formula  symmetry  system  functional  remark  result
one Ta atom on free-standing pristine monolayer 1H-WSe2, at 6% biaxial tension  -  -  r²SCAN+rVV10  this method missed its lab check  −ΔE_ads at the most stable site, relative to the free atom 7.18 eV; energy at the top of the pass-through barrier, relative to the atom far from the sheet -2.34 eV; energy relative to bulk Ta at its deepest site 1.12 eV; E_f of the penetration transition state (μ_Ta = bulk Ta) 5.96 eV
gas-phase reaction MgCp(OSiMe3) → MgCp + OSiMe3  -  -  PBE0-D3(BJ)  not checked against measurements  molar reaction entropy Δ_rS_m at 298 K and 1 bar 155 J/(mol K)
cubic GaAs  F-43m, no. 216  substitutional Si on the Ga site at the As-core undissociated 60° dislocation, Burgers vector 1/2⟨110⟩, line along ⟨110⟩, glide plane (111), core structure: glide set, with a 5/7 ring and a single period, one defect per 16.0 Å of line  r2SCAN  -  nearest-neighbor distance of Si at the dislocation core, charge state +1 2.33 angstrom; Loewdin partial charge of the silicon atom at the dislocation core, for overall defect charge +1 0.37 e; distance r from the core center, most stable site, charge state +1 3.0 angstrom; percentage excess in Voronoi volume, in the pristine core, at its preferred site in charge state +1 -6.3 %
rhombohedral Bi3SbTe6  R-3m, no. 166  Mo in an interstitial position (Mo_i), ordered alloy  r²SCAN+rVV10  the spin is unsure; a lower state may be missing  number of unpaired electrons in the +3 charge state 3; on-site magnetic moment of Mo in the +3 charge state, integrated over the PAW sphere 2.42 Bohr magnetons